{"compound": "low-density non-crystalline InGaZnO₄ (mass density 5.53 g/cm³)", "system": "O atom (bonded to 1 In, 1 Ga and 2 Zn; 2.87 Å from the defect) at interstitial H (charge +1; as a hydroxyl; nearest metals In at 2.5 Å, Zn at 2.6 Å, Zn at 2.8 Å, Ga at 2.9 Å and Zn at 3.2 Å)", "method": "LAK on r²SCAN geometries", "remark": "such values missed their lab check; a learned potential made the glass", "quadrupole coupling C_Q of ¹⁷O [MHz]": 1.83}